Calculated properties

lone Ru atom adsorbed on Cu(111) with both in-plane lattice constants expanded by 3% by DFT-PBEsol (remark: not checked against measurements) => hopping diffusion barrier in the easiest direction 0.016 eV
amorphous InGaZnO4 (cooled at 3 K/ps), Zn atom (bonded to 5 O; to 4 O without the defect; 3.77 Å from the defect) at an O vacancy (charge 0; the missing O was bonded to 2 Ga and 1 Zn; nearest metals Zn at 1.4 Å, Ga at 1.6 Å, Ga at 2.6 Å, Ga at 3.2 Å and Zn at 3.5 Å) by DFT-r2SCAN (remark: such values missed their lab check; a learned potential made the glass) => quadrupole coupling C_Q of ⁶⁷Zn -23.3 MHz, field-gradient asymmetry η 0.61
polar orthorhombic (Pca21) ZrO2 with Gd on 6.25% of the cation sites and Ta on 6.25% of the cation sites, stress-free, one quasi-random Zr28Gd2Ta2O64 cell by DFT-PBEsol (remark: not checked against measurements) => Hill bulk modulus 203 GPa, Hill shear modulus 100 GPa
clean β-Si3N4(0001) slab, C atom (in C2H5Zn; bonded to 3 H and C) of reacted ZnEt2 (split into C2H5Zn (on N and Si) and C2H5 (on Si)), adsorbed at an areal density of 0.67/nm² by r2SCAN+rVV10 (remark: the surface is metastable, as it has a lower form; other products may be lower) => bond length C-H 1.09 Å, bond length C-C 1.54 Å, height above the adsorbate-free surface's top heavy atom 2.6 Å
m-ZrO2(-111) (clean), reaction Hf(NMe2)3* → Hf(NMe2)2* + NMe2* (further dissociation; following Hf(NMe2)4 → Hf(NMe2)3* + NMe2*; the grafted Hf is bonded to three O of the surface), slab model with a 1.33 nm² lateral cell by r2SCAN+rVV10 => length of the new N-Zr bond in the product 2.13 Å
N interstitial within a freestanding 2H-MoSe2 monolayer by DFT-HSE06 (remark: the same atoms are lower as another defect; not checked against measurements) => binding energy of the free neutral atom to the sheet (positive if bound) 1.53 eV
2H-WS2 (P63/mmc) substitutionally doped with phosphorus to 7.7×10²⁰ cm⁻³ (2.08% of the sulfur sites), periodically doped bulk layered solid, neutral dopants, cell held at the pristine r2SCAN+rVV10 size and shape, no spin-orbit interaction by r2SCAN on r2SCAN+rVV10 geometries (remark: not checked against measurements) => Fermi level below the valence band edge (undoped host with as many holes in jellium) 0.423 eV
CuAu-I ordered InGaAs2 (space group P-4m2), Ga on As's site, In and Ga in alternate (001) planes (the real alloy is mostly random), charge 0, atom: As with 2 Ga at 2.50 to 2.51 Å and 2 In at 2.68 to 2.74 Å, 3.9 Å from the defect by r2SCAN ΔSCF (remark: such values missed their lab check; one k-point can split like atoms by about 0.3 eV) => core-level As 3d binding-energy shift (relative to the perfect crystal) 0.11 eV, initial-state part of the As 3d shift (relative to the perfect crystal) 0.27 eV, final-state (screening) part of the As 3d shift (relative to the perfect crystal) -0.16 eV
θ-tantalum(III) nitride (space group P-6m2, hexagonal), In substituting for Ta (InTa) by DFT-PBEsol (remark: not checked against measurements) => change in formation energy at a hydrostatic volume change of -1.5% 143 meV, change in formation energy at a hydrostatic volume change of +1.5% -147 meV, change in formation energy at -2% biaxial strain in the (001) plane 228 meV, change in formation energy at +2% biaxial strain in the (001) plane -297 meV, change in formation energy at -1% strain under uniaxial stress along [100] 53 meV, change in formation energy at +1% strain under uniaxial stress along [100] -39 meV
Bi adatom on free-standing monolayer GaSe by r2SCAN+rVV10 with spin–orbit coupling (remark: the same atoms are lower as another defect; such values missed their lab check) => transition level above valence band (-1/-2) 3.49 eV, transition level below conduction band (-1/-2) -0.92 eV, transition level relative to the vacuum level (-1/-2) -2.57 eV
carborundum (space group P63mc, hexagonal), Si vacancy at the pure-edge threading dislocation with b = a, polytype 4H, 1/3⟨11-20⟩(1-100) slip system, ξ = [0001], minimum-energy core among those found, linear defect density of 1 per 10.1 Å by DFT-r2SCAN (remark: this method missed its lab check in Si; may not be converged with the cell's size; a better reconstructed core would probably bind less; a neighbour fills the vacancy at the core or in the bulk) => binding energy to the dislocation (positive if they attract, Fermi level at mid-gap, charge 0 at the core and +1 in the bulk) 6.08 eV, binding energy to the dislocation (positive if they attract, charge +1) 5.61 eV, binding energy to the dislocation (positive if they attract, charge 0) 6.54 eV
amorphous In-Ga-Zn oxide (In:Ga:Zn = 2:1:2), O atom (bonded to 2 In and 1 Zn; 3.39 Å from the defect) at interstitial H (charge +1; as a hydroxyl; nearest metals In at 2.6 Å, In at 2.7 Å, Zn at 2.7 Å, Zn at 2.8 Å and Zn at 3.0 Å) by LAK on r2SCAN geometries (remark: such values missed their lab check; a learned potential made the glass) => quadrupole coupling C_Q of ¹⁷O 4.16 MHz
vacant O site near the boundary between non-crystalline HfO2 and non-crystalline In3GaZn2O8, 0.0 Å into the amorphous HfO2 from interface 2, total charge 0, reaction: the O vacancy + H2 → 2 H on its cations by RPBE (remark: one path at one site in one model; may include a change elsewhere in the stack; an end point may not be fully relaxed; not checked against measurements) => reverse barrier 0.39 eV
dipalladium silicide (space group P-62m, hexagonal), (10-11) surface, outer planes as cut: Pd/Pd/Si/PdSi at depths of 0.0/0.5/0.7/1.2 Å by RPBE//rev-vdW-DF2 (remark: not checked against measurements) => work function 4.44 eV; vs experiment: Pd2Si (P-62m): work function 5.1 eV (approximate mid-value of reported values)
one added water molecule (whole or as two hydroxyls) in amorphous In-Ga oxide (In:Ga = 1:5), at a site beside a void where it rests at charge 0 as two hydroxyls, with O bonded to Ga at 1.92 Å, Ga at 2.02 Å, and O bonded to In at 2.18 Å, In at 2.21 Å by DFT-r2SCAN (remark: a learned potential made the glass; not checked against measurements, and a related check on crystals missed; one site in one model) => energy as two hydroxyls less that as the whole molecule -0.91 eV
corundum (aluminum(III) oxide), N substituting for O (NO), charge +2, spin 1/2, about C1 symmetry, nucleus: Al with 5 O at 1.85 to 1.99 Å and 1 N at 1.96 Å, 1.96 Å from the atom with the most spin by DFT-HSE06 (remark: the isotropic part lacks core polarization) => principal ²⁷Al hyperfine value (smallest in size) -18.9 MHz, principal ²⁷Al hyperfine value (middle in size) -20.4 MHz, principal ²⁷Al hyperfine value (largest in size) -20.6 MHz